Simulation summary

| Crystal | Symmetry | Method | Result |
|---|---|---|---|
| Y₂ScCu₃ | P4/mmm | r2SCAN | Y 4d projected DOS at the Fermi level (states/eV per Y atom) 0.74; Sc 3d projected DOS at the Fermi level (states/eV per Sc atom) 0.77; Cu 3d projected DOS at the Fermi level (states/eV per Cu atom) 0.097 |
| Sc₄SnSe₃ | I4/mmm | r2SCAN | Sc 3d projected DOS at the Fermi level (states/eV per Sc atom) 0.75; Sn 5s projected DOS at the Fermi level (states/eV per Sn atom) 0.004; Sn 5p projected DOS at the Fermi level (states/eV per Sn atom) 0.14; Se 4p projected DOS at the Fermi level (states/eV per Se atom) 0.054 |
| Mg₄Ag₅Al | P4/mmm | r2SCAN | Ag 4d projected DOS at the Fermi level (states/eV per Ag atom) 0.029; Al 3p projected DOS at the Fermi level (states/eV per Al atom) 0.31 |
| Mg3AgZn2 | Cmmm | r2SCAN | Ag 4d projected DOS at the Fermi level (states/eV per Ag atom) 0.024; Zn 3d projected DOS at the Fermi level (states/eV per Zn atom) 0.004 |
| Co₂MnSi | P4/mmm | r2SCAN | Co 3d projected DOS at the Fermi level (states/eV per Co atom) 0.27; Mn 3d projected DOS at the Fermi level (states/eV per Mn atom) 0.34; Si 3p projected DOS at the Fermi level (states/eV per Si atom) 0.10 |
| TaCuSi | Pnma | r2SCAN | Ta 5d projected DOS at the Fermi level (states/eV per Ta atom) 0.19; Cu 3d projected DOS at the Fermi level (states/eV per Cu atom) 0.029; Si 3p projected DOS at the Fermi level (states/eV per Si atom) 0.036 |
| Fe₅Ga | C2/m | r2SCAN | Fe 3d projected DOS at the Fermi level (states/eV per Fe atom) 0.44; Ga 4s projected DOS at the Fermi level (states/eV per Ga atom) 0.057; Ga 4p projected DOS at the Fermi level (states/eV per Ga atom) 0.22 |
| Yb₂PI | R3̄m | r²SCAN+rVV10 | Yb 5d projected DOS at the Fermi level (states/eV per Yb atom) 0.034; Yb 4f projected DOS at the Fermi level (states/eV per Yb atom) 1.30; P 3p projected DOS at the Fermi level (states/eV per P atom) 0.033; I 5p projected DOS at the Fermi level (states/eV per I atom) 0.012 |
| Sc₂Zn₃Sn | Fmmm | r2SCAN | Sc 3d projected DOS at the Fermi level (states/eV per Sc atom) 1.15; Zn 3d projected DOS at the Fermi level (states/eV per Zn atom) 0.013; Sn 5s projected DOS at the Fermi level (states/eV per Sn atom) 0.007; Sn 5p projected DOS at the Fermi level (states/eV per Sn atom) 0.12 |
| Cu₄MnS₄ | I4̄2m | r2SCAN | Cu 3d projected DOS at the Fermi level (states/eV per Cu atom) 0.28; Mn 3d projected DOS at the Fermi level (states/eV per Mn atom) 0.50; S 3p projected DOS at the Fermi level (states/eV per S atom) 0.39 |
| CaCuZn | Imm2 | r2SCAN | Ca 3d projected DOS at the Fermi level (states/eV per Ca atom) 0.53; Cu 3d projected DOS at the Fermi level (states/eV per Cu atom) 0.066; Zn 3d projected DOS at the Fermi level (states/eV per Zn atom) 0.006 |
| ZrCoPdIn | F4̄3m | r2SCAN | Zr 4d projected DOS at the Fermi level (states/eV per Zr atom) 0.56; Co 3d projected DOS at the Fermi level (states/eV per Co atom) 0.24; Pd 4d projected DOS at the Fermi level (states/eV per Pd atom) 0.19; In 5s projected DOS at the Fermi level (states/eV per In atom) 0.014; In 5p projected DOS at the Fermi level (states/eV per In atom) 0.24 |
| Sc5Ga2Sn2 | Cmce | r2SCAN | Sc 3d projected DOS at the Fermi level (states/eV per Sc atom) 0.60; Ga 4s projected DOS at the Fermi level (states/eV per Ga atom) 0.010; Ga 4p projected DOS at the Fermi level (states/eV per Ga atom) 0.21; Sn 5s projected DOS at the Fermi level (states/eV per Sn atom) 0.013; Sn 5p projected DOS at the Fermi level (states/eV per Sn atom) 0.46 |
| La2Ga5Al | Amm2 | r2SCAN | La 5d projected DOS at the Fermi level (states/eV per La atom) 0.43; La 4f projected DOS at the Fermi level (states/eV per La atom) 0.075; Ga 4s projected DOS at the Fermi level (states/eV per Ga atom) 0.019; Ga 4p projected DOS at the Fermi level (states/eV per Ga atom) 0.21; Al 3p projected DOS at the Fermi level (states/eV per Al atom) 0.21 |
| Hf₃Ru₂Pt | P4/mmm | r2SCAN | Hf 5d projected DOS at the Fermi level (states/eV per Hf atom) 0.54; Ru 4d projected DOS at the Fermi level (states/eV per Ru atom) 0.33; Pt 5d projected DOS at the Fermi level (states/eV per Pt atom) 0.48 |
| Hf2SnSb3 | P-4m2 | r2SCAN | Hf 5d projected DOS at the Fermi level (states/eV per Hf atom) 0.40; Sn 5s projected DOS at the Fermi level (states/eV per Sn atom) 0.044; Sn 5p projected DOS at the Fermi level (states/eV per Sn atom) 0.19; Sb 5s projected DOS at the Fermi level (states/eV per Sb atom) 0.020; Sb 5p projected DOS at the Fermi level (states/eV per Sb atom) 0.23 |
| Mg₂Ni₃Ge₂ | Pmma | r2SCAN | Ni 3d projected DOS at the Fermi level (states/eV per Ni atom) 0.51; Ge 4s projected DOS at the Fermi level (states/eV per Ge atom) 0.033; Ge 4p projected DOS at the Fermi level (states/eV per Ge atom) 0.44 |
| Sc4InN2S | P-6m2 | r2SCAN | Sc 3d projected DOS at the Fermi level (states/eV per Sc atom) 0.76; In 5s projected DOS at the Fermi level (states/eV per In atom) 0.037; In 5p projected DOS at the Fermi level (states/eV per In atom) 0.30; N 2p projected DOS at the Fermi level (states/eV per N atom) 0.035; S 3p projected DOS at the Fermi level (states/eV per S atom) 0.050 |
| LuMn₆Sn₆ | P6/mmm | r2SCAN | Lu 5d projected DOS at the Fermi level (states/eV per Lu atom) 0.52; Lu 4f projected DOS at the Fermi level (states/eV per Lu atom) 0.001; Mn 3d projected DOS at the Fermi level (states/eV per Mn atom) 0.66; Sn 5s projected DOS at the Fermi level (states/eV per Sn atom) 0.024; Sn 5p projected DOS at the Fermi level (states/eV per Sn atom) 0.25 |
| BaAg₂AsSe₄ | I222 | r²SCAN+rVV10 | Ag 4d projected DOS at the Fermi level (states/eV per Ag atom) 0.10; Ba 5d projected DOS at the Fermi level (states/eV per Ba atom) 0.15; As 4s projected DOS at the Fermi level (states/eV per As atom) 0.63; As 4p projected DOS at the Fermi level (states/eV per As atom) 0.037; Se 4p projected DOS at the Fermi level (states/eV per Se atom) 0.71 |
| TiNb₅Sb₂ | P4̄m2 | r2SCAN | Ti 3d projected DOS at the Fermi level (states/eV per Ti atom) 1.51; Nb 4d projected DOS at the Fermi level (states/eV per Nb atom) 1.06; Sb 5s projected DOS at the Fermi level (states/eV per Sb atom) 0.020; Sb 5p projected DOS at the Fermi level (states/eV per Sb atom) 0.12 |
| Pb₆BiSb₂I₃ | C2/m | r²SCAN+rVV10 | I 5p projected DOS at the Fermi level (states/eV per I atom) 0.00 |
| CoNi5As | P4/mmm | r2SCAN | Co 3d projected DOS at the Fermi level (states/eV per Co atom) 0.86; Ni 3d projected DOS at the Fermi level (states/eV per Ni atom) 0.54; As 4s projected DOS at the Fermi level (states/eV per As atom) 0.034; As 4p projected DOS at the Fermi level (states/eV per As atom) 0.18 |
| Ru₃ZnAl₄ | P4/mmm | r2SCAN | Ru 4d projected DOS at the Fermi level (states/eV per Ru atom) 0.43; Zn 3d projected DOS at the Fermi level (states/eV per Zn atom) 0.013; Al 3p projected DOS at the Fermi level (states/eV per Al atom) 0.15 |
| Ti5VGa2 | P-4m2 | r2SCAN | Ti 3d projected DOS at the Fermi level (states/eV per Ti atom) 1.16; V 3d projected DOS at the Fermi level (states/eV per V atom) 1.07; Ga 4s projected DOS at the Fermi level (states/eV per Ga atom) 0.019; Ga 4p projected DOS at the Fermi level (states/eV per Ga atom) 0.26 |
| Mg₄CuZn | I422 | r2SCAN | Cu 3d projected DOS at the Fermi level (states/eV per Cu atom) 0.053; Zn 3d projected DOS at the Fermi level (states/eV per Zn atom) 0.006 |
| La₈FeGa₂ | C2/m | r2SCAN | La 5d projected DOS at the Fermi level (states/eV per La atom) 0.69; La 4f projected DOS at the Fermi level (states/eV per La atom) 0.087; Fe 3d projected DOS at the Fermi level (states/eV per Fe atom) 1.44; Ga 4s projected DOS at the Fermi level (states/eV per Ga atom) 0.018; Ga 4p projected DOS at the Fermi level (states/eV per Ga atom) 0.20 |
| HfZrTiIn | P4/nmm | r2SCAN | Hf 5d projected DOS at the Fermi level (states/eV per Hf atom) 0.95; Zr 4d projected DOS at the Fermi level (states/eV per Zr atom) 0.71; Ti 3d projected DOS at the Fermi level (states/eV per Ti atom) 1.36; In 5s projected DOS at the Fermi level (states/eV per In atom) 0.043; In 5p projected DOS at the Fermi level (states/eV per In atom) 0.41 |
| Y₂Pd₅Ga₄ | Fmmm | r2SCAN | Y 4d projected DOS at the Fermi level (states/eV per Y atom) 0.86; Pd 4d projected DOS at the Fermi level (states/eV per Pd atom) 0.28; Ga 4s projected DOS at the Fermi level (states/eV per Ga atom) 0.045; Ga 4p projected DOS at the Fermi level (states/eV per Ga atom) 0.50 |
| TiTcRhSn | F4̄3m | r2SCAN | Ti 3d projected DOS at the Fermi level (states/eV per Ti atom) 0.039; Tc 4d projected DOS at the Fermi level (states/eV per Tc atom) 0.015; Rh 4d projected DOS at the Fermi level (states/eV per Rh atom) 0.037; Sn 5s projected DOS at the Fermi level (states/eV per Sn atom) 0.00; Sn 5p projected DOS at the Fermi level (states/eV per Sn atom) 0.006 |
| SrAu8Zn4 | I4/mmm | r2SCAN | Sr 4d projected DOS at the Fermi level (states/eV per Sr atom) 0.37; Au 5d projected DOS at the Fermi level (states/eV per Au atom) 0.069; Zn 3d projected DOS at the Fermi level (states/eV per Zn atom) 0.007 |
| ScZrAl₂ | Pmmm | r2SCAN | Sc 3d projected DOS at the Fermi level (states/eV per Sc atom) 0.96; Zr 4d projected DOS at the Fermi level (states/eV per Zr atom) 0.96; Al 3p projected DOS at the Fermi level (states/eV per Al atom) 0.27 |